[HSE06+BSE] TaSn2Al3Ca3O14 (P321): binding energy of the first direct exciton = 0.851 eV, E_X (lowest bright state) = 3.992 eV, BSE refractive index at 589 nm = 1.920
[r2SCAN] PbZn4Te5 (R-3m), at 3 GPa: mean atomic volume = 24 Å3/atom
[r2SCAN] GaAlSb2 (P-4m2), P-4m2 order with 22% unlike pairs: formation energy from the elements = -0.2 eV atom⁻¹
[MACE-MPA-0 (machine-learned potential)] CaIrIn (Pnma): mean atomic volume = 22 Å3/atom
[r2SCAN-L] D019 Fe3Ge (P6_3/mmc), +1.2% axial strain in the [0001] direction: net spin moment = 1.6 Bohr magnetons per atom; vs expt.: unstrained Fe3Ge (Ni3Sn type, P63/mmc): saturation moment per atom = 1.43 μB
[PBEsol] Mo-Ir-Zn compound Mo2Ir3Zn (P4/mmm): density of states N(E) averaged over approximately E_F ± 0.2 eV = 0.545 states/eV per atom
[PET-OMat-S (machine-learned potential)] V3WC2N2 (P-6m2): lowest zone-centre optic mode frequency (negative when imaginary) = 123.7 cm⁻¹
[rSCAN] B1 scandium monoselenide, (111)-plane biaxial strain: -4.5%, cell clamped out of plane: density of states N(E) averaged over approximately E_F ± 0.2 eV = 0.522 states/eV per atom, mean magnitude of the group velocity on the Fermi surface = 7.206 10⁵ m/s, total energy per atom referenced to zero strain = 55.68 meV atom⁻¹, half-trace of the in-plane stress tensor (compression negative) = -10.60 GPa
[PBEsol] ruthenium palladium iridium silicide RuPd3Ir2Si3 (Ima2): computed E_gap = 0.0 eV
[MS-B86bl] Zr4S2Se5Te (P3m1), +1.5% biaxial strain in the (0001) plane, other dimensions held: computed E_gap = 0.0 eV
[PBEsol] barium indium copper sulfide BaInCuS3 (Cmcm): onset energy of strong light absorption (abs. coeff. 10/μm) = 1.764 eV, spectral reflectance at 589 nm = 26.59 %, refractive index at 589 nm = 3.001, extinction coefficient at 589 nm = 0.586, refractive index at 193 nm = 2.089, extinction coefficient at 193 nm = 2.133
[HSE06+D3(BJ)] Hf2S3Te (C2/m): computed direct band gap = 0.614 eV